Relaxed structures from a DFT study of an As vacancy near the interface of HfO2 on Ga-terminated GaAs(001)

They can include metastable forms and reference structures, such as a clean host or a free molecule. Learned potentials proposed many of the starting structures, and made any amorphous part.

A periodic cell (As79Ga96H4Hf76O174, charge +3), relaxed in HSE06:
429
Lattice="11.3358 11.3358 0 -11.3358 11.3358 0 0.2078 -0.655 27.7449" pbc="T T T"
Ga -5.831 8.313 0.233
Ga 5.518 8.318 0.23
Ga -7.961 10.861 0.216
Ga 3.369 10.869 0.205
Ga -3.032 11.696 0.23
Ga 8.3 11.705 0.236
Ga -0.276 3.058 0.38
Ga -5.418 14.02 0.439
Ga 5.911 14.024 0.438
Ga -0.275 14.385 0.366
Ga 2.512 16.874 0.45
Ga 2.517 5.552 0.462
Ga 0.406 8.166 0.573
Ga 0.406 19.494 0.574
Ga -2.653 5.587 0.772
Ga -2.647 16.914 0.76
As -4.147 9.775 1.528
As 7.191 9.78 1.527
As 4.215 6.894 1.748
As -6.982 12.621 1.662
As 4.348 12.622 1.657
As -1.401 12.71 1.745
As 4.205 18.22 1.749
As -1.403 1.378 1.751
As -9.657 9.82 1.762
As 1.677 9.831 1.757
As 1.347 4.074 1.901
As -4.185 4.156 1.94
As 1.343 15.401 1.891
As -4.177 15.489 1.939
As -1.208 7.047 2.008
As -1.21 18.375 2.003
Ga -11.212 11.247 3.063
Ga -5.528 11.174 3.065
Ga 5.804 11.177 3.058
Ga 0.129 11.257 3.068
Ga -8.411 14.003 3.141
Ga 2.921 14.002 3.14
Ga -5.642 5.606 3.219
Ga 5.705 5.611 3.21
Ga 2.919 8.353 3.234
Ga -2.748 8.534 3.159
Ga 8.589 8.531 3.151
Ga 2.912 19.675 3.244
Ga -2.752 2.723 3.281
Ga -2.741 14.058 3.282
Ga 0.104 5.559 3.385
Ga 0.105 16.888 3.379
As -4.17 7.046 4.566
As 7.172 7.045 4.562
As -6.965 9.806 4.561
As 4.37 9.815 4.559
As -1.291 9.892 4.573
As -9.836 12.62 4.567
As -4.172 12.593 4.594
As 1.501 12.628 4.574
As 7.153 12.595 4.591
As -7.018 15.468 4.582
As 4.304 15.465 4.587
As -1.293 21.22 4.569
As -1.362 4.139 4.703
As 1.544 6.988 4.714
As -1.351 15.472 4.705
As 1.542 18.305 4.721
Ga 0.094 2.691 6.006
Ga -2.8 5.599 6.019
Ga 2.971 5.558 6.05
Ga -5.575 8.421 6.014
Ga 0.081 8.443 6.014
Ga 5.77 8.43 5.999
Ga -8.413 11.2 5.973
Ga 2.935 11.215 5.978
Ga 8.604 11.242 6.011
Ga -2.717 11.254 6.027
Ga 0.114 14.046 6.028
Ga 5.742 14.044 5.978
Ga -5.568 14.06 5.974
Ga -2.781 16.945 6.017
Ga 0.065 19.754 6.011
Ga 2.955 16.873 6.079
As 1.516 4.123 7.396
As -4.211 4.16 7.432
As -1.352 7.016 7.407
As -9.827 9.802 7.438
As -4.152 9.829 7.424
As 1.502 9.844 7.449
As 7.181 9.826 7.425
As -6.984 12.636 7.377
As 4.348 12.632 7.407
As 1.522 15.449 7.445
As -4.16 15.483 7.436
As -1.351 18.344 7.43
As -1.323 1.315 7.455
As -6.967 6.995 7.463
As 4.376 7.003 7.452
As -1.307 12.662 7.463
Ga 0.09 5.556 8.732
Ga 0.06 -0.153 8.842
Ga -2.793 2.72 8.821
Ga 2.964 2.74 8.755
Ga 5.817 5.61 8.849
Ga -2.762 8.41 8.833
Ga 2.946 8.441 8.84
Ga 8.566 8.413 8.843
Ga 5.765 11.236 8.838
Ga -5.571 11.256 8.82
Ga 2.973 14.056 8.829
Ga 0.085 16.892 8.789
Ga -5.584 5.579 8.898
Ga -8.424 8.383 8.873
Ga 0.101 11.262 8.89
Ga -2.712 14.088 8.87
As 4.384 4.113 10.224
As -1.373 4.241 10.208
As 1.456 6.958 10.198
As -1.386 9.835 10.244
As -9.721 12.625 10.183
As 1.492 18.246 10.241
As -4.147 7.02 10.299
As 7.188 7.023 10.324
As -6.978 9.848 10.253
As 4.373 9.827 10.3
As 9.933 9.825 10.287
As 7.169 12.638 10.291
As -4.161 12.655 10.261
As 1.588 12.662 10.269
As -1.291 15.523 10.279
As 4.327 15.484 10.287
Ga -0.141 2.479 11.228
Ga 3.225 5.847 11.388
Ga 0.026 8.388 11.579
Ga 0.232 14.148 11.631
Ga 0.002 19.64 11.566
Ga -2.785 5.578 11.732
Ga -5.607 8.428 11.695
Ga -8.416 11.201 11.697
Ga -2.833 11.187 11.723
Ga 2.984 11.268 11.72
Ga -5.5 14.116 11.687
Ga 5.748 14.066 11.677
Ga 2.878 16.847 11.73
Ga -2.678 16.965 11.696
Ga 5.79 8.46 11.768
Ga 8.467 11.162 11.783
As -9.836 9.664 12.881
As 1.535 9.68 12.912
As -1.219 12.664 12.861
As -1.25 1.356 12.967
As -7.006 6.988 13.034
As -4.197 4.206 13.129
As -1.449 7.111 13.105
As -6.93 12.702 13.084
As -4.088 15.546 13.113
As 4.378 6.961 13.154
As 4.377 12.721 13.183
As -1.366 18.369 13.189
As -4.302 9.801 13.251
As 1.514 15.469 13.27
As 7.06 9.808 13.369
Ga -0.183 10.87 14.066
Ga 11.185 10.854 14.09
Ga -2.689 13.923 14.243
Ga -2.772 2.668 14.294
Ga -8.51 8.288 14.414
Ga 2.781 8.263 14.47
Ga -5.239 11.66 14.546
Ga 5.578 16.856 14.498
Ga 0.288 17.206 14.531
Ga 5.711 5.434 14.554
Ga 8.701 8.512 14.732
Ga -2.765 8.576 14.67
Ga 6.012 11.69 14.691
Ga 3.266 14.357 14.652
O -1.564 9.959 14.935
O -3.668 12.519 14.926
O 7.63 12.571 14.921
Ga -0.153 6.755 15.038
O 9.809 9.975 14.96
O 1.671 18.329 15.1
O 1.688 6.922 15.208
Ga -7.112 13.807 15.176
O 4.305 15.752 15.314
O 4.586 4.232 15.445
H -7.92 9.307 15.419
H 3.446 9.242 15.463
O -10.784 11.236 15.749
O 0.513 11.216 15.734
O -2.31 14.353 16.024
O -2.344 3.008 16.076
O -5.372 6.12 16.195
O 6.005 6.118 16.23
O -5.75 12.677 16.219
O 3.104 13.389 16.163
O -0.247 16.807 16.274
O -3.068 7.82 16.354
O 8.239 7.84 16.41
O -0.347 8.106 16.388
O -0.439 5.592 16.464
O 5.814 12.232 16.472
O -8.304 13.545 16.452
O -0.402 19.484 16.511
O -5.785 9.156 16.842
O 5.532 9.165 16.857
Hf -0.957 10.245 16.941
Hf 10.467 10.193 16.977
Hf 1.632 12.281 17.005
Hf 7.817 12.794 17.046
Hf -3.513 12.892 17.027
O -7.992 11.165 17.112
O 3.307 11.152 17.137
Hf -9.714 12.25 17.077
O 0.764 14.131 17.108
O 0.684 2.744 17.221
O 3.634 7.211 17.24
O -2.666 11.199 17.207
O 8.755 11.154 17.233
Hf 1.456 18.391 17.168
O 3.528 18.627 17.177
Hf 1.621 6.979 17.321
Hf -0.928 15.191 17.282
Hf 4.245 16.605 17.27
Hf -0.99 3.82 17.368
Hf 4.347 5.197 17.359
Hf -4.932 7.583 17.539
Hf 6.399 7.607 17.556
O 2.22 16.503 17.637
O 2.294 5.083 17.669
Hf -1.558 7.239 17.844
O 1.808 8.961 17.823
O 1.744 20.354 17.809
Hf -7.494 9.38 17.884
Hf 3.867 9.421 17.93
Hf -1.588 18.678 17.905
Hf 4.531 12.73 17.953
O -0.023 11.651 18.147
Hf -6.84 12.734 18.063
O 0.043 0.263 18.229
O 4.072 14.81 18.264
O -2.058 16.664 18.317
O -2.142 5.303 18.398
O -7.198 14.799 18.447
O -2.205 13.707 18.529
O -2.172 2.342 18.583
O -0.998 9.129 18.623
O -4.801 13.215 18.627
O -5.967 6.047 18.721
O 6.534 13.266 18.671
O 5.441 6.026 18.779
Hf 1.987 14.902 18.847
O -1.019 20.503 18.756
Hf 1.977 3.525 18.902
O 0.237 6.971 18.881
O -3.36 7.766 18.881
O 7.938 7.811 18.932
O 2.457 12.869 18.932
O 0.234 18.296 18.867
O -8.833 12.831 19.017
O -6.426 11.072 19.113
O 4.876 11.1 19.133
O -0.075 3.922 19.232
O -0.081 15.171 19.184
O -6.279 8.426 19.351
O 5.075 8.434 19.381
Hf 0.894 8.987 19.661
Hf 0.904 20.305 19.686
Hf -0.757 1.11 19.894
Hf -0.731 12.489 19.851
O 2.555 7.268 20.016
O -8.61 10.075 20.078
O 2.719 10.062 20.075
O 2.549 18.662 20.072
Hf -1.722 16.043 20.203
Hf -1.731 4.7 20.262
Hf 7.64 13.445 20.339
Hf -3.673 13.451 20.306
O -2.491 11.796 20.409
Hf -6.81 6.732 20.548
O 8.81 11.78 20.455
O 2.265 4.565 20.614
Hf 4.54 6.736 20.569
O 0.215 10.753 20.637
O 2.283 15.923 20.575
O 0.222 22.077 20.7
Hf -3.403 8.038 20.831
Hf -6.469 9.95 20.819
Hf 4.878 9.966 20.833
O -3.626 15.442 20.841
O -3.632 4.089 20.885
Hf 7.924 8.042 20.879
O 0.799 1.882 21.049
O -1.602 2.73 21.107
O -2.073 6.536 21.148
O 0.799 13.21 21.061
O -1.608 14.08 21.067
O -2.074 17.864 21.119
Hf -9.048 11.754 21.196
Hf 2.295 11.761 21.172
O 5.035 4.748 21.335
O -4.875 6.79 21.347
O -4.551 9.688 21.26
O 6.773 9.688 21.329
O 5.03 16.088 21.316
O 6.452 6.793 21.39
Hf 1.447 6.389 21.496
O 0.495 8.201 21.503
O -0.185 16.416 21.537
Hf 1.446 17.722 21.497
O 0.46 19.514 21.526
O -0.184 5.094 21.579
O -2.074 9.386 21.598
O 9.245 9.386 21.658
O 3.495 13.508 21.711
O -4.575 12.492 21.793
O 6.724 12.482 21.835
O -7.861 13.508 21.753
O -6.935 8.322 21.963
O 4.375 8.334 21.963
O -7.167 11.263 22.131
O 4.147 11.26 22.141
Hf 3.392 15.392 22.238
Hf 3.399 4.061 22.267
Hf -3.256 10.944 22.255
Hf 8.075 10.946 22.31
O 3.225 6.217 22.432
O 3.223 17.544 22.436
Hf -0.057 3.129 22.471
Hf -4.664 4.961 22.456
Hf -0.073 14.464 22.454
Hf -4.65 16.28 22.457
Hf -0.273 9.845 22.628
Hf -0.268 21.173 22.654
O -9.713 10.723 22.786
O 1.607 10.741 22.757
Hf -1.305 6.306 23.128
Hf -1.303 17.639 23.109
O -1.442 11.5 23.159
O 9.903 11.508 23.179
O 1.634 15.214 23.224
O 1.64 3.892 23.257
O -3.367 6.246 23.367
Hf -6.637 12.788 23.426
Hf 4.722 12.8 23.399
O -3.359 17.589 23.358
O 0.686 6.452 23.532
O -1.437 15.569 23.537
O 0.685 17.757 23.526
O -1.424 4.233 23.56
O -4.984 14.368 23.582
O 6.357 14.386 23.591
O -1.24 8.323 23.73
O -1.225 19.644 23.755
Hf -7.193 7.624 23.871
Hf 4.151 7.632 23.873
O 0.346 1.963 24.033
O -3.718 10.252 24.047
O 0.331 13.303 24.022
O -5.782 5.631 24.064
O 5.57 5.621 24.069
O 7.659 10.255 24.116
O 3.905 3.394 24.222
O 3.903 14.735 24.197
O -6.993 9.763 24.43
O 4.35 9.769 24.423
O -8.353 12.429 24.521
O 2.984 12.435 24.495
O -5.321 7.981 24.599
O 6.025 7.988 24.602
O 2.309 8.294 24.562
O 2.295 19.622 24.561
Hf -8.925 10.367 24.733
Hf 2.414 10.38 24.708
O 0.162 10.216 24.776
O 5.897 12.046 24.85
O 0.16 21.555 24.797
O -5.441 12.04 24.863
Hf 1.919 2.913 25.106
Hf -0.781 12.036 25.143
Hf 1.919 14.241 25.082
Hf -0.779 0.707 25.157
O 3.347 6.121 25.232
O 3.336 17.454 25.236
O -2.193 2.156 25.315
O -1.709 6.28 25.301
Hf -3.946 6.525 25.312
Hf -5.175 9.848 25.289
Hf 6.151 9.855 25.303
O -2.198 13.482 25.299
Hf -4.207 13.682 25.341
Hf 7.131 13.689 25.345
O -1.704 17.594 25.292
Hf -3.936 17.854 25.308
Hf 1.4 6.561 25.425
Hf 1.386 17.89 25.423
O -3.571 4.389 25.539
O -3.574 15.717 25.525
Hf -1.483 4.239 25.584
O 0.611 4.568 25.593
Hf -1.437 8.784 25.634
Hf -1.48 15.563 25.567
O 0.61 15.89 25.576
Hf 4.752 4.692 25.706
Hf 4.742 16.025 25.695
Hf -1.443 20.127 25.65
O 7.996 8.327 26.146
O -3.349 8.352 26.12
O 0.512 1.799 26.468
O -1.769 10.665 26.464
O 9.573 10.673 26.483
O 0.51 13.121 26.454
O 0.087 7.91 26.558
O -8.864 10.627 26.644
O 2.481 10.633 26.619
O 0.08 19.241 26.562
O 3.095 3.879 26.673
O -5.489 6.224 26.711
O 5.854 6.227 26.713
O -5.606 14.397 26.654
O 5.725 14.4 26.65
O 3.089 15.202 26.658
O -6.255 9.263 27.184
O 5.084 9.269 27.181
O -4.019 12.272 27.223
O 7.309 12.273 27.222
H -3.107 5.932 27.501
O 1.775 6.308 27.526
H -3.108 17.254 27.492
O 1.764 17.63 27.521
O -1.307 3.735 27.592
O -1.306 15.062 27.576

A periodic cell (As79Ga96H4Hf76O174, charge +2, net moment 1 μB), relaxed in HSE06:
429
Lattice="11.3358 11.3358 0 -11.3358 11.3358 0 0.2078 -0.655 27.7449" pbc="T T T"
Ga -5.829 8.312 0.233
Ga 5.516 8.319 0.233
Ga -7.962 10.864 0.214
Ga 3.37 10.87 0.208
Ga -3.032 11.7 0.231
Ga 8.302 11.704 0.237
Ga -0.275 3.058 0.381
Ga -5.417 14.025 0.44
Ga 5.914 14.026 0.44
Ga -0.275 14.389 0.367
Ga 2.515 5.551 0.462
Ga 2.511 16.876 0.452
Ga 0.406 8.168 0.573
Ga 0.406 19.498 0.575
Ga -2.651 5.588 0.768
Ga -2.648 16.918 0.762
As -4.148 9.78 1.527
As 7.188 9.784 1.531
As -6.985 12.626 1.659
As 4.347 12.627 1.658
As -1.402 12.716 1.746
As 4.203 18.224 1.747
As -1.406 1.382 1.753
As 4.211 6.898 1.75
As -9.66 9.826 1.762
As 1.676 9.833 1.758
As 1.344 4.078 1.903
As -4.184 4.162 1.94
As 1.341 15.406 1.895
As -4.18 15.496 1.941
As -1.211 7.051 2.006
As -1.212 18.381 2.005
Ga -5.531 11.179 3.065
Ga 5.803 11.185 3.066
Ga -11.213 11.255 3.07
Ga 0.127 11.262 3.072
Ga -8.413 14.006 3.146
Ga 2.921 14.009 3.146
Ga -5.644 5.612 3.22
Ga 5.699 5.616 3.217
Ga 2.914 8.356 3.241
Ga -2.751 8.539 3.161
Ga 8.588 8.537 3.159
Ga 2.91 19.68 3.244
Ga -2.751 2.731 3.287
Ga -2.743 14.065 3.284
Ga 0.098 5.564 3.39
Ga 0.103 16.896 3.384
As -4.175 7.053 4.564
As 7.167 7.053 4.567
As -6.97 9.812 4.559
As 4.365 9.823 4.564
As -1.295 9.899 4.573
As -9.84 12.63 4.573
As -4.177 12.601 4.592
As 1.498 12.636 4.577
As 7.15 12.605 4.596
As -7.027 15.476 4.587
As 4.305 15.472 4.591
As -1.295 21.228 4.575
As -1.365 4.146 4.709
As 1.538 6.993 4.719
As -1.356 15.48 4.708
As 1.538 18.316 4.724
Ga 0.097 2.707 6.023
Ga -2.809 5.607 6.026
Ga -5.58 8.428 6.014
Ga 0.073 8.45 6.02
Ga 5.764 8.439 6.008
Ga -8.419 11.201 5.977
Ga 2.929 11.224 5.988
Ga -2.723 11.262 6.028
Ga 8.606 11.258 6.02
Ga -5.574 14.066 5.978
Ga 0.111 14.055 6.034
Ga 5.751 14.063 5.993
Ga -2.787 16.953 6.025
Ga 0.069 19.771 6.024
Ga 2.953 5.556 6.066
Ga 2.953 16.882 6.08
As 1.507 4.133 7.425
As -1.365 7.028 7.407
As -4.159 9.839 7.423
As 7.179 9.84 7.426
As -6.99 12.64 7.371
As 4.345 12.647 7.408
As -4.173 15.495 7.44
As 1.518 15.462 7.45
As -1.354 18.355 7.432
As -1.326 1.328 7.46
As -4.196 4.165 7.454
As -6.97 7.002 7.463
As 4.363 7.011 7.453
As -9.837 9.826 7.454
As 1.493 9.852 7.455
As -1.316 12.672 7.464
Ga 2.946 2.706 8.774
Ga 0.038 5.554 8.758
Ga -2.774 8.419 8.84
Ga 8.566 8.429 8.845
Ga -5.584 11.261 8.818
Ga 5.768 11.259 8.841
Ga 2.972 14.07 8.836
Ga 0.08 16.906 8.798
Ga 0.06 -0.105 8.875
Ga -2.753 2.741 8.865
Ga -5.582 5.593 8.902
Ga 5.794 5.619 8.859
Ga -8.428 8.394 8.87
Ga 2.932 8.442 8.85
Ga 0.086 11.27 8.897
Ga -2.722 14.1 8.872
As 1.552 1.344 10.214
As 4.36 4.117 10.217
As 1.428 6.97 10.187
As 1.492 18.259 10.248
As -1.333 4.206 10.259
As -4.157 7.038 10.312
As 7.177 7.039 10.314
As -6.981 9.849 10.255
As 4.364 9.849 10.285
As 9.937 9.837 10.285
As -1.411 9.857 10.257
As -4.173 12.665 10.259
As 1.577 12.677 10.267
As 7.175 12.654 10.293
As -1.305 15.536 10.284
As 4.333 15.494 10.292
Ga 3.087 5.746 11.429
Ga 0.266 2.894 11.581
Ga 0.004 8.396 11.575
Ga -8.464 11.217 11.633
Ga 0.221 14.157 11.634
Ga 0.006 19.662 11.575
Ga -2.773 5.569 11.699
Ga -5.609 8.448 11.718
Ga 5.78 8.483 11.746
Ga -2.858 11.213 11.747
Ga 2.979 11.283 11.714
Ga -5.513 14.135 11.672
Ga 5.767 14.085 11.688
Ga 2.883 16.858 11.732
Ga -2.7 16.982 11.696
Ga 8.511 11.211 11.781
As -1.175 1.425 12.889
As -9.851 9.697 12.893
As 1.515 9.704 12.897
As -1.242 12.698 12.877
As -7.006 6.994 13.048
As -4.166 4.205 13.142
As 4.324 6.991 13.085
As -1.487 7.134 13.099
As -6.935 12.683 13.062
As -4.125 15.579 13.114
As 4.382 12.728 13.176
As -1.37 18.374 13.183
As 7.073 9.822 13.346
As -4.35 9.866 13.286
As 1.515 15.472 13.268
Ga -0.195 10.896 14.06
Ga 11.15 10.917 14.079
Ga -2.709 2.634 14.271
Ga -2.712 13.976 14.255
Ga -8.531 8.299 14.406
Ga 2.761 8.276 14.442
Ga 5.637 5.499 14.497
Ga 5.588 16.843 14.493
Ga 0.277 17.202 14.525
Ga 3.267 14.351 14.649
Ga 8.696 8.518 14.72
Ga -2.791 8.604 14.667
Ga -5.308 11.683 14.68
Ga 6.023 11.691 14.674
Ga -7.588 14.091 14.815
O -1.554 9.957 14.934
O -3.729 12.609 14.909
O 7.633 12.581 14.914
Ga -0.171 6.757 15.012
O 9.807 9.979 14.958
O 1.659 18.328 15.094
O 1.671 6.928 15.181
O 4.358 4.368 15.313
O 4.302 15.747 15.312
H -7.939 9.291 15.438
H 3.423 9.239 15.454
O -10.782 11.233 15.747
O 0.522 11.22 15.728
O -2.31 14.342 16.046
O -2.308 2.987 16.069
O -5.371 6.103 16.198
O 5.984 6.06 16.213
O 3.105 13.388 16.167
O -8.212 13.415 16.3
O -0.247 16.796 16.276
O -0.432 5.588 16.447
O -3.069 7.82 16.352
O 8.224 7.812 16.39
O -0.344 8.097 16.387
O -5.562 12.297 16.435
O 5.821 12.222 16.462
O -0.417 19.475 16.502
O 5.534 9.134 16.84
O -5.805 9.116 16.85
Hf -0.928 10.227 16.936
Hf 10.473 10.191 16.963
Hf 1.638 12.272 17.008
Hf -3.524 12.842 17.028
Hf 7.826 12.792 17.03
O 3.314 11.143 17.13
Hf -9.702 12.249 17.065
O 0.762 14.116 17.126
O 0.755 2.776 17.158
O 3.616 7.217 17.223
O -8.021 11.124 17.161
O -2.632 11.17 17.197
O 8.759 11.151 17.226
Hf 1.443 18.367 17.16
O 3.51 18.604 17.185
Hf -0.96 3.809 17.346
Hf 4.316 5.204 17.329
Hf 1.6 6.985 17.292
Hf -0.931 15.179 17.29
Hf 4.242 16.592 17.268
Hf -4.925 7.564 17.535
Hf 6.399 7.576 17.532
O 2.215 16.483 17.637
O 2.274 5.097 17.672
Hf -1.558 7.233 17.841
O 1.801 8.962 17.819
O 1.727 20.326 17.808
Hf -7.509 9.341 17.895
Hf 3.869 9.406 17.912
Hf 4.538 12.722 17.943
Hf -1.594 18.671 17.896
Hf -6.791 12.693 18.014
O 0.04 0.282 18.211
O 0 11.626 18.159
O -7.221 14.779 18.345
O 4.075 14.801 18.267
O -2.064 16.656 18.317
O -2.117 5.286 18.386
O -2.167 2.342 18.58
O -0.994 9.115 18.628
O -2.185 13.686 18.557
O -5.97 6.038 18.722
O -4.792 13.265 18.658
O 6.538 13.262 18.659
O -1.024 20.497 18.748
O 5.417 6.016 18.76
Hf 1.991 3.522 18.904
O 0.24 6.958 18.873
O -3.355 7.748 18.886
O 7.927 7.799 18.917
O 2.47 12.857 18.938
Hf 1.989 14.889 18.853
O 0.222 18.285 18.865
O -8.842 12.841 18.986
O -6.418 11.083 19.148
O 4.885 11.088 19.119
O -0.066 3.864 19.222
O -0.076 15.177 19.193
O -6.278 8.417 19.364
O 5.069 8.424 19.372
Hf 0.896 8.979 19.662
Hf 0.894 20.29 19.68
Hf -0.738 12.486 19.846
Hf -0.749 1.113 19.887
O 2.556 7.272 20.026
O -8.611 10.057 20.073
O 2.721 10.059 20.074
O 2.549 18.65 20.074
Hf -1.717 16.039 20.203
Hf -1.723 4.68 20.25
Hf 7.645 13.437 20.325
Hf -3.67 13.45 20.319
O -2.49 11.787 20.424
O 8.818 11.776 20.446
O 2.284 4.565 20.609
Hf -6.808 6.723 20.55
Hf 4.538 6.73 20.56
O 0.216 10.742 20.645
O 2.286 15.915 20.581
O 0.224 22.07 20.687
Hf -3.397 8.024 20.834
Hf -6.461 9.944 20.821
Hf 4.874 9.96 20.82
O -3.625 4.082 20.877
Hf 7.923 8.04 20.864
O -3.619 15.442 20.851
O 0.807 1.869 21.056
O -1.596 2.721 21.108
O -2.07 6.516 21.143
O 0.8 13.206 21.054
O -1.603 14.078 21.081
O -2.075 17.863 21.116
Hf -9.039 11.743 21.182
Hf 2.294 11.756 21.168
O 5.039 4.743 21.328
O -4.872 6.778 21.348
O -4.547 9.671 21.272
O 6.774 9.685 21.313
O 5.036 16.077 21.319
O 6.454 6.79 21.379
Hf 1.452 6.382 21.496
O 0.491 8.189 21.504
O -0.184 16.417 21.541
Hf 1.451 17.715 21.503
O 0.457 19.505 21.526
O -0.174 5.079 21.564
O -2.072 9.373 21.604
O 9.246 9.381 21.649
O -7.848 13.505 21.743
O 3.49 13.502 21.718
O -4.58 12.477 21.807
O 6.73 12.478 21.824
O -6.933 8.311 21.969
O 4.38 8.329 21.959
O -7.174 11.251 22.137
O 4.153 11.256 22.134
Hf 3.397 15.387 22.243
Hf 3.409 4.056 22.269
Hf -3.255 10.933 22.261
Hf 8.076 10.942 22.297
O 3.23 6.21 22.434
O 3.227 17.536 22.442
Hf -0.052 3.119 22.469
Hf -4.657 4.951 22.454
Hf -0.068 14.463 22.452
Hf -4.648 16.282 22.453
Hf -0.268 9.84 22.627
Hf -0.267 21.171 22.646
O -9.714 10.722 22.777
O 1.612 10.735 22.758
Hf -1.301 6.298 23.122
Hf -1.302 17.641 23.104
O -1.44 11.492 23.164
O 9.902 11.502 23.177
O 1.638 15.215 23.229
O 1.647 3.882 23.252
O -3.362 6.244 23.366
Hf -6.625 12.781 23.413
Hf 4.719 12.791 23.4
O -3.358 17.589 23.357
O 0.689 6.438 23.528
O -1.43 15.571 23.54
O 0.684 17.758 23.53
O -1.419 4.227 23.553
O -4.979 14.369 23.578
O 6.358 14.375 23.588
O -1.23 8.315 23.733
O -1.227 19.646 23.75
Hf -7.187 7.619 23.872
Hf 4.15 7.63 23.869
O 0.349 1.958 24.035
O 0.334 13.3 24.021
O -5.775 5.623 24.065
O 5.569 5.619 24.067
O -3.706 10.243 24.059
O 7.651 10.254 24.103
O 3.911 3.39 24.223
O 3.905 14.73 24.203
O -6.987 9.759 24.429
O 4.349 9.765 24.422
O -8.347 12.426 24.513
O 2.985 12.43 24.497
O -5.315 7.976 24.603
O 6.023 7.984 24.598
O 2.306 8.29 24.558
O 2.3 19.619 24.559
Hf -8.92 10.366 24.724
Hf 2.413 10.376 24.71
O 0.165 10.216 24.779
O 0.163 21.552 24.792
O -5.435 12.038 24.859
O 5.895 12.041 24.854
Hf 1.925 2.906 25.104
Hf -0.78 12.036 25.142
Hf 1.919 14.241 25.085
Hf -0.776 0.7 25.156
O 3.345 6.12 25.232
O 3.339 17.452 25.239
O -2.192 2.148 25.311
O -1.702 6.268 25.296
Hf -3.939 6.518 25.313
Hf -5.174 9.844 25.291
Hf 6.153 9.851 25.299
O -2.196 13.484 25.298
Hf -4.205 13.683 25.338
Hf 7.132 13.683 25.344
O -1.705 17.6 25.293
Hf -3.937 17.855 25.307
Hf 1.398 6.557 25.424
Hf 1.391 17.891 25.424
O -3.567 4.381 25.535
O -3.573 15.718 25.524
Hf -1.478 4.23 25.58
O 0.615 4.561 25.589
Hf -1.435 8.787 25.634
Hf -1.48 15.568 25.567
O 0.612 15.89 25.579
Hf -1.442 20.123 25.646
Hf 4.751 4.693 25.706
Hf 4.744 16.022 25.697
O -3.341 8.341 26.124
O 7.993 8.332 26.139
O 0.513 1.795 26.469
O -1.768 10.668 26.465
O 9.573 10.669 26.481
O 0.511 13.124 26.455
O 0.086 7.91 26.556
O -8.86 10.626 26.634
O 2.481 10.63 26.621
O 5.728 14.397 26.65
O 0.083 19.242 26.561
O 3.096 3.877 26.673
O -5.485 6.221 26.712
O 5.854 6.228 26.712
O -5.604 14.399 26.651
O 3.09 15.201 26.661
O -6.254 9.263 27.182
O 5.084 9.269 27.18
O -4.017 12.277 27.222
O 7.313 12.275 27.222
H -3.103 5.929 27.491
O 1.772 6.307 27.524
H -3.105 17.257 27.488
O 1.764 17.632 27.522
O -1.305 3.735 27.589
O -1.307 15.066 27.577
